Calculated properties

formula; space group; system; functional; remark; result; expt.
MgSnCl6; #148; -; HSE06; -; m_e* 0.70 m_e; -
AgZn3InTe5; #1; -; PBEsol; doubtful; "mean clamped-ion dielectric constant 9.836; long-wavelength refractive index n_∞ averaged over polarisation directions 3.136"; -
AlGa4N3O3; Pmm2; -; LDA; -; atomic volume 11.8 Å³ per atom; -
Ti2ZnPb; #123; -; HSE06; -; softest optical mode frequency at q = 0 (negative if unstable) 125.8 1/cm; -
NiO; R-3m; -2.25% uniaxial strain along [11-20]; PBEsol+DMFT; -; "maximum dynamically screened moment of a d shell in the paramagnetic state 1.876 μ_B; largest instantaneous d-electron local moment 1.907 μ_B"; -
AgSeO3; #11; -; HSEsol; -; "computed E_g (direct) 2.546 eV; G_H 40.27 GPa; Hill-averaged Young's modulus 104.2 GPa; polycrystalline Poisson's ratio ν (Hill average) 0.293; polycrystalline longitudinal sound velocity 4.604 km s⁻¹; transverse sound velocity v_t of the polycrystalline aggregate 2.490 km s⁻¹"; -
rhombohedral graphite (carbon); #166; -3.6% biaxial strain parallel to (0001), zero out-of-plane strain; rev-vdW-DF2; -; "total energy per atom referenced to zero strain 97.92 meV per atom; mean biaxial stress (tension positive) -53.56 GPa"; -
Ba2LaTaO6; C2/m; -1% biaxial strain in the (001) plane; r2SCAN+D3(BJ); -; atomic volume 15.9 Å³ per atom; -
Hf2V3Pt; R-3m; +1.5% uniaxial strain along [0001]; PET-OMAD-S (machine-learned potential); without LO-TO splitting; top zone-centre optical mode 307 1/cm; -
Ge2Si; Imma; -; PBEsol; doubtful: it relaxed to a cell whose proportions differ from the given one's by over 8%; computed band gap 0.37 eV; -
ordered Sc0.5In0.5N; #166; at 4 GPa; LDA; -; atomic volume 11.4 Å³ per atom; -
NaAlSiSe4; I-4; on the lattice of AgAlSiSe4; HSE06; -; computed band gap 3.60 eV; -
ordered Si0.5Ge0.5; #187; -; GFN1-xTB (tight binding); -; atomic volume 23.2 Å³ per atom; -
TaV2N; #12; -; PBEsol+DMFT; -; "maximum dynamically screened moment of a d shell in the paramagnetic state 0.145 μ_B; largest instantaneous d-electron local moment 1.803 μ_B; mass enhancement m*/m 1.242"; -
LaLuCu2O2S2; #99; -; PBEsol; -; m_e* 0.33 m_e; -
MnZnSe2; R-3m; -; PBEsol; not the ground state; "polycrystalline longitudinal sound velocity 4.231 km s⁻¹; transverse sound velocity v_t of the polycrystalline aggregate 2.300 km s⁻¹; Debye temperature from elastic constants 288.4 K"; -
SrPb2SnO; #123; in the Ba2SrSnO lattice; SCAN+rVV10; doubtful; density of states within about 0.2 eV of the Fermi energy 0.279 states/eV per atom; -
Cs3RbN6I2; #75; -; SCAN+rVV10; -; atomic volume 28.5 Å³ per atom; -
Na2S (disodium sulfide); #136; -; r²SCAN; -; ΔH_f -1.18 eV atom⁻¹; Na2S (Fm-3m): formation enthalpy = -373.2 kJ/mol (298 K)
Zr2MoPd; #123; -; vdW-DF3-opt1; -; "density of states within about 0.2 eV of the Fermi energy 0.634 states/eV per atom; mean carrier speed at the Fermi energy 3.662 10⁵ m/s"; -
AlInGaAsP2; C2221; -; HSE06; -; atomic volume 22.9 Å³ per atom; -
InGa3NAs3; #6; (010) biaxial strain, ε = +3%; SevenNet-0 (machine-learned potential); -; "total energy per atom referenced to zero strain 9.619 meV per atom; mean biaxial stress (tension positive) 2.256 GPa"; -
Sr3AlPO3; #194; -; PBEsol; without LO-TO splitting; top zone-centre optical mode 935 1/cm; -
ZnTa2N4; #227; -; HSE06; -; ΔH_f -0.88 eV atom⁻¹; -
IO2F; Cc; -; LDA; doubtful: it relaxed to a cell whose proportions differ from the given one's by over 8%; atomic volume 14.0 Å³ per atom; -
ordered Zr0.5Hf0.5Ru; #225; -; optB88-vdW; -; "density of states within about 0.2 eV of the Fermi energy 0.255 states/eV per atom; mean carrier speed at the Fermi energy 4.360 10⁵ m/s"; -
CsCdSb; P63/mmc; -; PBEsol; -; "G_H 14.13 GPa; Hill-averaged Young's modulus 35.13 GPa; elastic stiffness c11 60.71 GPa; elastic stiffness c12 24.71 GPa; elastic stiffness c13 7.66 GPa; elastic stiffness c33 27.18 GPa"; -
Pd4Cu3; R3; -; PBEsol; -; softest optical mode frequency at q = 0 (negative if unstable) 111.9 1/cm; -
IrPt5Ni3; P31m; -; HSE06; -; atomic volume 14.1 Å³ per atom; -
Rb2ZrCl2I4; #12; -; HSE06; -; atomic volume 40.3 Å³ per atom; -
In5PAs2Sb2; #44; -; PET-OMat-S (machine-learned potential); -; Debye temperature from elastic constants 218.1 K; -
TaNbWRu; P4mm; -; SevenNet-0 (machine-learned potential); -; softest optical mode frequency at q = 0 (negative if unstable) 82.86 1/cm; -